Computed values

When the (001) surface of La3In5 (Cmcm) (ending in half a plane of In over 2 La) is calculated with r2SCAN, the work function Φ is 3.05 eV. When a (101)-oriented surface of tetragonal Bi4 Ca10 O3 (No. 139) (terminated by a half layer of CaO, with Ca, CaO and Ca beneath) is calculated with r²SCAN+rVV10, the work function Φ is 3.10 eV. We ran r2SCAN on the (001) surface of CaRhIn4 (Pmma) (ending in Ca over 2 In) and found that its work function Φ is 3.47 eV. We ran r2SCAN on a (110)-oriented surface of L12 trinickel aluminide (terminated by a half layer of Ni, with NiAl beneath) and found that its work function Φ is 4.31 eV. We ran r2SCAN on a (001)-oriented surface of orthorhombic Ge4 Mo3 Sc2 (No. 62) (terminated by 2 Sc, with Mo2Ge beneath) and found that its work function Φ is 3.69 eV. We ran r2SCAN on the (100) surface of W2Ga5 (P4/mbm) (ending in half a plane of Ga over W) and found that its work function Φ is 4.85 eV. When a (100)-oriented surface of CuAu I (terminated by a half layer of Cu, with Au beneath) is calculated with r2SCAN, the work function Φ is 4.67 eV. When the (010) surface of Zr3GaN (Cmcm) (ending in 2 Zr over Zr) is calculated with r2SCAN, the work function Φ is 3.93 eV. When the (100) surface of Sc3CoC4 (Immm) (ending in Sc3CoC4 over Sc3CoC4) is calculated with r2SCAN, the work function Φ is 3.67 eV. We ran r2SCAN on a (110)-oriented surface of tetragonal yttrium dicarbide (YC2-terminated, with YC2 beneath) and found that its work function Φ is 2.40 eV. We ran r2SCAN on a (110)-oriented surface of cubic Al18 Mg3 Ta2 (No. 227) (terminated by 3 Al, with 2 Al beneath) and found that its work function Φ is 4.15 eV. We ran r2SCAN on the (100) surface of YCr6Ge6 (Amm2) (ending in half a plane of YGe2 over 3 Cr) and found that its work function Φ is 4.08 eV. We ran r2SCAN on a (100)-oriented surface of zircon-type yttrium chromate(V) (O-terminated, with YCrO2 beneath) and found that its work function Φ is 5.06 eV. We ran r2SCAN on a (100)-oriented surface of tetragonal Al1 Co2 U2 (No. 127) (Co-terminated, with U beneath) and found that its work function Φ is 3.76 eV. When the (100) surface of Ca3Zn3Al (Cmcm) (ending in Ca3Zn3Al over Ca3Zn3Al) is calculated with r2SCAN, the work function Φ is 3.37 eV. When a (001)-oriented surface of orthorhombic Pd5 Y3 (No. 63) (YPd3-terminated, with Pd beneath) is calculated with r2SCAN, the work function Φ is 3.63 eV. When the (010) surface of AgRu2(P2O7)2 (P-1) (ending in half a plane of AgRu over O) is calculated with r2SCAN, the work function Φ is 5.28 eV. When a (10-10)-oriented surface of hexagonal Ge1 Mn1 Nb1 (No. 189) (Ge1 Mn1 Nb1-terminated, with Mn beneath) is calculated with r2SCAN, the work function Φ is 4.27 eV. When a (110)-oriented surface of tetragonal Al1 H4 Th2 (No. 140) (terminated by 2 H, with Th beneath) is calculated with r2SCAN, the work function Φ is 2.88 eV. When the (101) surface of Fe4AlSi3 (P4/mmm) (ending in 2 Fe over 2 Si) is calculated with r2SCAN, the work function Φ is 4.23 eV. When a (001)-oriented surface of orthorhombic ordered ScSe0.2S0.8 (No. 71) (terminated by a half layer of ScSe, with S beneath) is calculated with r2SCAN, the work function Φ is 2.90 eV. We ran r2SCAN on a (11-20)-oriented surface of rhombohedral ordered Zr0.25Ti0.75Sb (No. 146) (terminated by a half layer of Sb, with Sb and ZrSb beneath) and found that its work function Φ is 4.50 eV. We ran r2SCAN on the (10-10) surface of LaScNi2Ga2 (P-3m1) (ending in half a plane of LaSc over NiGa) and found that its work function Φ is 2.91 eV. We ran r2SCAN on a (001)-oriented surface of tetragonal Al2 Cr2 Mn1 Mo1 (No. 99) (Al-terminated, with Mn beneath) and found that its work function Φ is 4.15 eV. When a (130)-oriented surface of orthorhombic Ge1 N1 Ta3 (No. 63) (Ge-terminated, with Ta beneath) is calculated with r2SCAN, the work function Φ is 3.97 eV. When the (100) surface of La2Rh3Al9 (Cmcm) (ending in LaRhAl2 over Al) is calculated with r2SCAN, the work function Φ is 3.58 eV. When a (110)-oriented surface of monoclinic Ga2 Mg1 O8 V3 (No. 12) (Ga-terminated, with 3 O beneath) is calculated with r2SCAN, the work function Φ is 4.47 eV. When a (101)-oriented surface of tetragonal Sn10 Y11 (No. 139) (terminated by 2 Sn, with Y beneath) is calculated with r2SCAN, the work function Φ is 4.08 eV. When a (110)-oriented surface of tetragonal V4 Zn5 (No. 139) (terminated by a half layer of Zn, with V2Zn beneath) is calculated with r2SCAN, the work function Φ is 4.23 eV. When a (010)-oriented surface of 2H Cu3Al martensite (terminated by a half layer of Cu, with CuAl beneath) is calculated with r2SCAN, the work function Φ is 4.53 eV. When the (001) surface of Hf4NiP (P4/mcc) (ending in 4 Hf over NiP) is calculated with r2SCAN, the work function Φ is 4.04 eV. When a (110)-oriented surface of cubic Gd3 O1 Sc1 (No. 221) (terminated by a half layer of Gd, with GdScO beneath) is calculated with r2SCAN, the work function Φ is 2.94 eV.